DFT results

When gaseous Al(C5Me5) (name: (pentamethylcyclopentadienyl)aluminium) is calculated with ωB97X-D3(BJ), the q_Hirshfeld(Al) is 0.04 e and the Hirshfeld charge on the pentamethylcyclopentadienyl ligand is -0.04 e.
When gaseous AlH(NMe3)⁺ (doublet, cation of: hydrido(trimethylamine)aluminium) is calculated with ωB97X-D3(BJ), the q_Hirshfeld(Al) is 0.57 e, the Hirshfeld charge of the monatomic H ligand on the Al center is -0.11 e, the Hirshfeld charge on the trimethylamine ligand is 0.54 e, the Hirshfeld ρs(Al) is 0.78, the Hirshfeld atomic spin population of the lone hydrogen atom on the central aluminum is 0.12 and the Hirshfeld spin population on the trimethylamine ligand is 0.1.
We ran ωB97X-D3(BJ) on gaseous AlMe3(AsH3)⁺ (doublet, cation of: (arsine)trimethylaluminium) and found that its q_Hirshfeld(Al) is 0.51 e, its least positive Hirshfeld charge on one methyl ligand is -0.10 e, its highest signed partial charge on one Me ligand (Hirshfeld partitioning) is 0.26 e, its Hirshfeld charge on the arsine ligand is 0.44 e, its Hirshfeld ρs(Al) is 0.13 and its lowest spin population on any one methyl ligand from Hirshfeld analysis is 0.05.
We ran ωB97X-D3(BJ) on gaseous AlH(SiH3) (name: hydrido(silyl)aluminium) and found that its q_Hirshfeld(Al) is 0.27 e, its Hirshfeld charge of the monatomic H ligand on the Al center is -0.16 e, its silyl Hirshfeld charge is -0.11 e, its Hirshfeld ρs(Al) is 0.78, its Hirshfeld atomic spin population of the lone hydrogen atom on the central aluminum is 0.07 and its Hirshfeld ρ_spin(SiH₃) is 0.15.
When gaseous Al(C5Me5)Me⁺ (singlet, cation of: methyl(pentamethylcyclopentadienyl)aluminium) is calculated with ωB97X-D3(BJ), the q_Hirshfeld(Al) is 0.61 e, the Hirshfeld charge on the pentamethylcyclopentadienyl ligand is 0.44 e and the Hirshfeld partial charge on the methyl (Me) ligand is -0.04 e.
When gaseous AlH3(PH3) (name: trihydrido(phosphine)aluminium) is calculated with ωB97X-D3(BJ), the q_Hirshfeld(Al) is 0.24 e, the Hirshfeld charge per terminal H on the central Al atom is -0.18 e and the Hirshfeld (stockholder) charge on the phosphane ligand is 0.30 e.
When gaseous AlH2(SiMe3)⁻ (doublet, anion of: dihydrido(trimethylsilyl)aluminium) is calculated with ωB97X-D3(BJ), the q_Hirshfeld(Al) is -0.14 e, the Hirshfeld charge per terminal H on the central Al atom is -0.23 e, the Hirshfeld charge on the trimethylsilyl ligand is -0.39 e, the Hirshfeld ρs(Al) is 0.77, the Hirshfeld spin density on each terminal H of the central Al atom is 0.04 and the Hirshfeld spin population on the trimethylsilyl ligand is 0.16.
When gaseous AlEt2Cl⁻ (doublet, anion of: chlorodiethylaluminium) is calculated with ωB97X-D3(BJ), the q_Hirshfeld(Al) is 0.11 e, the Hirshfeld charge on each ethyl group is -0.37 e, the q_Hirshfeld(Cl) is -0.38 e, the Hirshfeld ρs(Al) is 0.73, the Hirshfeld spin population on each ethyl ligand is 0.1 and the Hirshfeld ρs(Cl) is 0.06.